{"compound": "MoSi2", "space_group": "I4/mmm", "system": "free-standing 0.68 nm thick (110) film, 3 atomic layers, with 5.6 N atoms/nm² adsorbed in an ordered layer on the top face", "method": "DFT-r2SCAN", "N height above the topmost atom of the film [Å]": 0.92, "smallest N adatom–Si nearest-neighbour separation [Å]": 1.72}